r²SCAN predicts that Sr2Ru2O7 (Fd-3m) has a theoretical electronic band gap of 0.0 eV.

r²SCAN predicts that Hf$_3$Nb$_2$Fe$_5$Sb$_5$ (Imm2) has a G of 79 GPa and a Young's modulus E of 199 GPa.

r²SCAN predicts that InAlSi2S6 (R3) has a G of 19 GPa and a Young's modulus E of 46 GPa.

HSE predicts that Ca$_6$La$_2$NiMn$_3$Ge$_4$O$_{24}$ (R-3) has a theoretical electronic band gap of 1.6 eV.

r2SCAN+rVV10 gives TlPb2SbO4 (Pmn21) a compression modulus of 27 GPa.

HSE gives phosphorus oxynitride (PON) (I2$_1$2$_1$2$_1$) a theoretical smallest direct gap of 7.27 eV.

r²SCAN gives the (100) surface of MnCo2As (Fm-3m) a surface formation energy of 1.2 J/m^2.

r2SCAN+rVV10 gives K$_3$CaY$_3$Te$_7$ (R3m) a ΔE$_f$ of -1.7 eV atom⁻¹.

G₀W₀@HSE06 with spin-orbit coupling predicts that Bi$_2$GeTe$_4$ (R-3m) (start: HSE06) has an energy margin of the topological classification (G0W0) of 0.10 eV and an E$_{inv}$ (G0W0, negative for inverted bands) of 0.10 eV.

r2SCAN+rVV10 gives Pt$_2$Se (P-1) (nonmagnetic calculation) a crystallographic density D$_x$ of 14.68 g cm⁻³, an E$_{coh}$ of 5.24 eV atom⁻¹ and a DOS at the Fermi level of 0.527 per eV per atom.

r²SCAN predicts that a Co$_6$AlGe(001) slab (P4/mmm) has an E$_{vac}$ − E$_F$ of 4.3 eV.

r²SCAN gives Ti$_3$Ta$_4$W$_3$B$_8$C$_4$N$_2$ (P-6m2) a ΔE$_f$ of -0.8 eV atom⁻¹.

PBEsol+DMFT at 600 K with a fixed double counting, paramagnetic gives Ta$_2$Mn$_3$Fe (P6$_3$/mmc) (double counting: fixed, bands: pbesol, kelvin: 600) a band gap of the paramagnetic state from DMFT of 0.0 eV, a m*/m$_{DFT}$ from DMFT of 1.66, a DMFT electronic specific heat coefficient per formula unit of 40.8 mJ/(mol K²), a maximum single-axis long-lived local moment of the paramagnetic phase from DMFT of 0.74 μ_B and a max. local √⟨m_z²⟩ (DMFT) of 2.17 μ_B.

r²SCAN predicts that Zr$_3$Ta$_3$OsSi$_2$ (P-62m) has a net spin moment of 0.0 μ_B/atom.

r2SCAN+rVV10 predicts that Y$_3$BiO$_6$ (R-3) has a net spin moment of 0.0 μ_B/atom.

r2SCAN+rVV10 predicts that ScSnSbS$_5$ (Pnma) has a ΔE$_f$ of -0.9 eV atom⁻¹.